Q: What does r²SCAN give for a neutral Se vacancy (site 1 of 2) in Pb3SSe2 (space group P21/m) (24-atom cell)?
A: The calculated widest band gap in the vicinity of the Fermi level is 0.295 eV and the calculated occupied-unoccupied gap is 0.295 eV.

Q: What does GGA-PBEsol give for PtHf2 (space group Fd-3m, cubic)?
A: The shear modulus (VRH average) is 54.58 GPa, the Young's modulus (Voigt–Reuss–Hill average) is 146.7 GPa, the c11 is 234.2 GPa, the c12 is 118.3 GPa and the c44 is 52.42 GPa.